{"formula": "Pb2Cl5F", "sg": "I4mm", "xc": "r²SCAN", "remark": "doubtful: the cell and its end members may not have kept one structure", "alloy formation enthalpy from the Fm3̄m parent compounds PbF₃ and PbCl₃ [meV atom⁻¹]": -10.13}